Computed values

compound  space group  case  functional  remark  result
hexagonal CuGe<sub>2</sub>Pt<sub>3</sub>Sc<sub>3</sub>(10-10)  #189  t<sub>film</sub> = 22.7 Å  WC  doubtful: it includes the strain energy of another functional's geometry  surface energy 1.86 J/m²
tetragonal MnSe<sub>4</sub>Yb<sub>2</sub>  #141  point defect Bi<sub>Mn</sub>, substitution level 1/4  MS-B86bl  doubtful: it includes the strain energy of another functional's geometry  substitution energy 1.99 eV
monoclinic AgBO<sub>2</sub>  #15  -  HSE03  -  theoretical band gap 2.98 eV
V5Ga3  I-4m2  neutral Ga vacancy (next to 2 Ga and 10 V), 32-atom cell  HSE06  -  density of states within about 0.4 eV of the Fermi level 0.482 states/eV per atom
rhombohedral Cu<sub>2</sub>PdSn<sub>4</sub>(10-11)  #166  t<sub>film</sub> = 3.7 Å  rMS-RPBEl  -  density of states within about 0.2 eV of the Fermi level 0.391 states/eV per atom
cubic Ge<sub>2</sub>RuW(1 1 0)  #225  t<sub>film</sub> = 4.3 Å  r2SCAN  -  theoretical band gap 0.00 eV
monoclinic AsGaNa  #12  -  r2SCAN  -  formation energy -0.51 eV per atom
tetragonal Be<sub>2</sub>N<sub>2</sub>Sr(1 0 0)  #140  t<sub>film</sub> = 5.6 Å  r2SCAN  -  electron affinity 2.63 eV
karrooite (MgTi2O5)  Cmcm  Ta substituting for Ti, 1 in 12  optPBE-vdW  doubtful: the moment doesn't fit the electron count, so bands are partly filled on this k-mesh  net spin moment of the cell 0.689 μB; largest spin moment on one atom 0.097 μB
monoclinic Bi<sub>3</sub>InSe<sub>6</sub>(0 1 0)  #11  t<sub>film</sub> = 6.2 Å  N12  -  ionization energy 5.21 eV
Mg2Pb2S3Se  Pm  Br substituting for S (site 3 of 3), 1 in 12  r2SCAN  -  substitution energy 0.97 eV
rhombohedral Ba<sub>2</sub>Ga<sub>2</sub>SrZn<sub>2</sub>(11-20)  #166  t<sub>film</sub> = 6.7 Å  optB88-vdW  doubtful  work function 2.90 eV